Compound; Space group; Case; Functional; Remark; Result
tetragonal hafnium silicate; I41/amd, No. 141; Ti_Hf center, q = -2, S = 1, approx. Cs point group; HSE06 hybrid DFT; -; "N↑ − N↓ summed over all Hf atoms 0.02 electrons; N↑ − N↓ summed over all O atoms 0.21 electrons; N↑ − N↓ summed over all Si atoms 0.02 electrons; N↑ − N↓ summed over all Ti atoms 1.74 electrons"
amorphous In-Ga oxide (In:Ga = 1:2); -; "O vacancy holding one H (charge 0; as H on metal; the missing O was bonded to 2 In and 2 Ga; nearest metals Ga at 1.7 Å, Ga at 2.3 Å, In at 2.4 Å, In at 2.6 Å and Ga at 3.6 Å)"; HSE06 on r2SCAN geometries; "not checked against measurements; a learned potential made the glass; it may ionize in a larger cell; this form is never the stable one in HSE06"; "root-mean-square width of the entire electron spin resonance spectrum arising from indium, gallium and hydrogen hyperfine interactions 128.4 mT; standard deviation of the complete electron paramagnetic resonance line shape from hyperfine coupling to all indium, gallium and hydrogen nuclei but the single largest contributor 26.1 mT; spin delocalization (participation ratio, fraction of the ~180-atom cell) 0.026"